rhombohedral ZrTe$_{2}$ in R$\bar{3}$m by optB86b-vdW => lowest ω$_{opt}$(Γ) (< 0 if imaginary) 96.35 1/cm
tetragonal ordered ScTa$_{0.5}$Nb$_{0.5}$Ge in P$\bar{4}$m2 by PET-MAD-S 1.6 (machine-learned potential) => lowest ω$_{opt}$(Γ) (< 0 if imaginary) 112.8 1/cm
tetragonal Ca$_{2}$VO$_{4}$ in I4/mmm by DFT-r2SCAN => lowest ω$_{opt}$(Γ) (< 0 if imaginary) 136.9 1/cm
CuIrSiS4 in Imma by DFT-PBEsol => lowest ω$_{opt}$(Γ) (< 0 if imaginary) 116.2 1/cm
tetragonal AgAlSiO$_{4}$ in I$\bar{4}$ by DFT-PBEsol => lowest ω$_{opt}$(Γ) (< 0 if imaginary) 77.03 1/cm, mean clamped-ion dielectric constant 3.077, polarization-averaged long-wavelength refractive index 1.754, birefringence Δn (n$_{e}$ − n$_{o}$) -0.004
rhombohedral MgCd$_{2}$Zn$_{3}$O$_{6}$ in R3 by PET-OMat-S (machine-learned potential) => lowest ω$_{opt}$(Γ) (< 0 if imaginary) 62.15 1/cm
rhombohedral ZnPbF$_{6}$ in R$\bar{3}$ by DFT-r2SCAN => lowest ω$_{opt}$(Γ) (< 0 if imaginary) 118.6 1/cm, mean clamped-ion dielectric constant 2.689, polarization-averaged long-wavelength refractive index 1.640
MgCd3SeTe3 in P3m1 by PBEsol+D3(BJ) => lowest ω$_{opt}$(Γ) (< 0 if imaginary) 21.79 1/cm
Nb5Zn in P-62m by PET-OMAD-S (machine-learned potential) => lowest ω$_{opt}$(Γ) (< 0 if imaginary) -75.72 1/cm
monoclinic LaSe$_{2}$ in C2/m by DFT-PBEsol => lowest ω$_{opt}$(Γ) (< 0 if imaginary) 55.05 1/cm
monoclinic K$_{2}$CdBr$_{2}$Cl$_{2}$ in C2/m, (001) biaxial strain, ε$_{∥}$ = -2.25%, ε$_{⊥}$ = 0 by PET-OMAD-S (machine-learned potential) => lowest ω$_{opt}$(Γ) (< 0 if imaginary) 52.58 1/cm
Be4CdTe5 in I-4m2, -1.6% uniaxial strain along [001] by DFT-HSE06 => lowest ω$_{opt}$(Γ) (< 0 if imaginary) 42.42 1/cm
orthorhombic ZrCl$_{3}$Br in Pmn2$_{1}$ by r2SCAN+D3(BJ) => lowest ω$_{opt}$(Γ) (< 0 if imaginary) 32.70 1/cm
rhombohedral Pd$_{2}$CuSn$_{4}$ in R$\bar{3}$m, (10$\bar{1}$0)-plane biaxial strain: +0.8% by MACE-MPA-0 (machine-learned potential) => lowest ω$_{opt}$(Γ) (< 0 if imaginary) 46.14 1/cm
trigonal Ga$_{3}$Pt$_{2}$ in P$\bar{3}$m1 by DFT-r2SCAN => lowest ω$_{opt}$(Γ) (< 0 if imaginary) 80.03 1/cm
monoclinic ordered Cs$_{0.5}$Na$_{0.5}$InO in Cm by DFT-PBEsol => lowest ω$_{opt}$(Γ) (< 0 if imaginary) 56.51 1/cm, mean clamped-ion dielectric constant 6.203, polarization-averaged long-wavelength refractive index 2.491